DFT results

Formula	Symmetry	Theory	Remark	Maximum zone-center phonon frequency (no LO-TO splitting) [cm-1]
Ga4AlBN6	Cm	MACE-MPA-0 (machine-learned potential)	without LO-TO splitting	861